Computed values

V-substituted SiGe (F-43m, 3.12% V occupancy on the Si site, 7.3×10²⁰ cm⁻³) (ordered alloy, periodic dopants in charge state q = 0, undoped lattice parameters from r2SCAN, w/o SOC) was studied in HSE06 on r²SCAN geometries (remark: not checked against measurements; unreliable, as the coarse k-mesh may polarize the carriers falsely), where its VBM spin splitting (minority − majority) equals 0.217 eV and its difference in conduction band edge energy between spin channels (minority minus majority) equals 0.016 eV.